According to r²SCAN, amorphous Ru50Ti50 (without spin, neighbours within 0.45 Å of the summed covalent radii) (remark: a learned potential made the glass) has a mean Ru-Ru distance of 2.91 Å, a mean Ru-Ti distance of 2.73 Å and a mean Ti-Ti distance of 3.10 Å.